compound, symmetry, case, method, remark, calculated band gap [eV], experiment
Ca4Mg, "I4/m, no. 87", -, HSE06, -, 0.00, -
TaAl, "I4_1/amd, no. 141", "(001)-oriented surface, 10.7 Å thick layer", HSE06, -, 0.00, "bulk TaAl (phase not stated): band gap 0 eV (metallic, no gap)"
MoVSe2Te2, "Pm, no. 6", -, HSE06, -, 0.00, -
AuCoO2, "R-3m, no. 166", -, HSE12s, -, 1.77, -
CoPd2Al3, "P4/mmm, no. 123", "(110)-oriented surface, 4.1 Å thick layer", PBEsol+DMFT, -, 0.00, -
Ir3RhSn2, "Pmn2_1, no. 31", -, HSEsol+SOC, -, 0.00, -
ZrWTa2C4, P-1, -, HSEsol, -, 0.00, -
UVMoO6, Cm, -, r2SCAN, doubtful, 0.00, -